DFT-LDA gives a sheet of SnPtS2Se2 a CBM depth below vacuum of 5.01 eV. DFT (r2SCAN) gives tetragonal Mg2HfSnO6 [P4/mmm] a calculated lowest direct bandgap of 1.944 eV.